| Compound | System | Method | Remark | Dissociation energy at 0 K [eV] |
|---|---|---|---|---|
| gas-phase dissociation (SiMe2OMe)2O → CH3OSi(CH3)OSi(CH3)2OCH3 + CH3 | parent molecule: 1,3-dimethoxytetramethyldisiloxane | r2SCAN-D4//ωB97X-D3(BJ) | not checked against measurements | 3.73 |
| gas-phase dissociation CoCp(CO)(NH3) → Co(CO)(NH3) + Cp | - | B2GP-PLYP-D3(BJ)//ωB97X-D3(BJ) | not checked against measurements; the double hybrid and the other functionals disagree; a ground state's spin is unsure; spin-contaminated | 1.95 |
| gas-phase dissociation PCl2(NHMe) → PCl(NHMe) + Cl | - | ωB97M-V//ωB97X-D3(BJ) | not checked against measurements | 3.58 |
| the gas-phase dissociation SiH(OH)2 → SiH(OH) + OH | - | CCSD(T)//ωB97X-D3(BJ) | not checked against measurements | 3.92 |
| vapor-phase elimination of atomic Cl from PCl4 to give PCl3 | - | B2GP-PLYP-D3(BJ)//ωB97X-D3(BJ) | not checked against measurements | 0.91 |
| the gas-phase dissociation As(O)H → AsH + O | - | B2GP-PLYP-D3(BJ)//ωB97X-D3(BJ) | not checked against measurements | 4.61 |
| gas-phase dissociation Si(nPr) → Si + nPr | - | r2SCAN-D4//ωB97X-D3(BJ) | not checked against measurements | 2.65 |
| loss of H2O from SnCl2(OH2) to give SnCl2 in the gas phase | - | B2GP-PLYP-D3(BJ)//ωB97X-D3(BJ) | not checked against measurements | 0.62 |
| the gas-phase dissociation HfCpCl → HfCp + Cl | - | CCSD(T)//ωB97X-D3(BJ) | not checked against measurements; a ground state's spin is unsure; spin-contaminated | 5.32 |
| gas-phase dissociation n-C3F7I → CF3CF2CFI + F | parent molecule: heptafluoro-1-iodopropane | r2SCAN-D4//ωB97X-D3(BJ) | not checked against measurements | 4.68 |
| gas-phase dissociation Al(nBu)Cl2 → AlCl2 + nBu | - | r2SCAN-D4//ωB97X-D3(BJ) | not checked against measurements | 3.13 |
| vapor-phase elimination of atomic I from TeI3 to give TeI2 | - | ωB97M-V//ωB97X-D3(BJ) | not checked against measurements | 0.41 |
| vapor-phase elimination of atomic Cl from TiCl2(NH3) to give TiCl(NH3) | - | r2SCAN-D4//ωB97X-D3(BJ) | not checked against measurements; a ground state's spin is unsure | 5.11 |
| loss of SiH3O from SiCl(OSiH3) to give SiCl in the gas phase | - | r2SCAN-D4//ωB97X-D3(BJ) | not checked against measurements | 5.23 |
| vapor-phase elimination of atomic O from FSO3H to give HOSFO | parent molecule: fluorosulfonic acid | ωB97M-V//ωB97X-D3(BJ) | not checked against measurements | 4.25 |
| the gas-phase dissociation ZrBr4 → ZrBr3 + Br | - | r2SCAN-D4//ωB97X-D3(BJ) | not checked against measurements | 4.28 |